Si(100)-(2×1), with one NH2 and one H on each dimer, and every NH2 on the same side of the row, reaction Ru(tmm)(CO)3 → Ru(tmm)(CO)2* + CO (Ru(tmm)(CO)3 = tricarbonyl(trimethylenemethane)ruthenium) at a full inhibitor layer of butanethiol (bound by BuSH + NH2* → C4H9S* + NH3; 3.4 per nm²), 1.18 nm² cell, gas at 10 Pa by transition-state theory on optB88-vdW//r²SCAN+rVV10 (remark: not checked against measurements; a higher saddle may lie on the way; with estimated vibrations) -> log10 of the net rate per site in s⁻¹, ignoring competing reactions (150 °C) -20.0, log10 of the net rate per site in s⁻¹, ignoring competing reactions (250 °C) -16.2, log10 of the net rate per site in s⁻¹, ignoring competing reactions (350 °C) -13.6
clean W(110), reaction Hf(OiPr)4 → C12H27HfO4* + H* (by C-H scission; Hf(OiPr)4 = tetraisopropoxohafnium) at a full inhibitor layer of butanethiol (bound by BuSH → C4H9S* + ½ H2; 6.1 per nm²), less one molecule per cell,, 1.48 nm² cell, gas at 10 Pa by transition-state theory on optB88-vdW//r²SCAN+rVV10 (remark: not checked against measurements; assumes that the H is carried off; the reference layer relaxed to a lower form; with estimated vibrations) -> log10 of the net rate per site in s⁻¹, ignoring competing reactions (150 °C) -10.6, log10 of the net rate per site in s⁻¹, ignoring competing reactions (250 °C) -9.8, log10 of the net rate per site in s⁻¹, ignoring competing reactions (350 °C) -9.2